Computed values

Q: What does GGA-PBE give for Au_Hg in ordered Hg0.5Zn0.5Se in R3m (substituted fraction x = 1/7) (remark: doubtful)?
A: The net μ_spin per cell is 0.255 μ_B and the maximum site-projected spin moment is 0.051 μ_B.

Task: estimate the GGA-PBEsol result for W substituting for Ta (7-fold site) in Ta3NbO10 in Pmm2 (1 in 6) (remark: doubtful).
Answer: net μ_spin per cell 0.000 μ_B and maximum site-projected spin moment 0.000 μ_B

Task: estimate the DFT-LDA result for Va_In⁰ (next to 2 As and 2 P) in In2Ga2P3As in Pmm2 (32-atom simulation cell) (remark: doubtful).
Answer: net μ_spin per cell 0.060 μ_B and maximum site-projected spin moment 0.008 μ_B

Task: estimate the r²SCAN result for Va_Zn⁰ in zinc cadmium titanium oxide (ZnCdTi2O6) in R3 (40-atom simulation cell).
Answer: net μ_spin per cell 2 μ_B and maximum site-projected spin moment 0.139 μ_B